Calculated properties

Mo(321) with adsorbed CH<sub>3</sub>C(CH)O / optB88-vdW//rev-vdW-DF2 (remark: the same calculation in rev-vdW-DF2 missed its lab check) / ΔE<sub>form</sub> with CH<sub>4</sub>, H<sub>2</sub>O and H<sub>2</sub> gases as the energy reference 0.99 eV
N on O's site in amorphous In-Zn oxide (In:Zn = 2:1), at an O site originally bonded to In at 2.11 Å, In at 2.14 Å, In at 2.16 Å, Zn at 2.39 Å, Fermi level at the conduction band minimum, against ½N2 and ½O2 / DD-PBE0 (remark: a learned potential made the glass; not checked against measurements, and a related check on crystals missed; a single hole may be bound too weakly; one site in one model) / E^f (q = 0) 4.85 eV
W((CH3)3CN)2(N(CH3)2) adsorbed on Si-terminated tetragonal WSi2(112) / RPBE//rev-vdW-DF2 (remark: the same calculation in rev-vdW-DF2 missed its lab check) / formation energy relative to W(s), CH<sub>4</sub>(g), NH<sub>3</sub>(g) and H<sub>2</sub>(g) 9.65 eV
Sc(cyclo[CCHCHCHCH])Cp adsorbed on Al/Sc-terminated Al3Sc(111) / r²SCAN+rVV10//rev-vdW-DF2 (remark: the same calculation in rev-vdW-DF2 missed its lab check) / formation energy, ΔE<sub>form</sub>, using solid Sc, CH<sub>4</sub> gas and H<sub>2</sub> gas as references 9.22 eV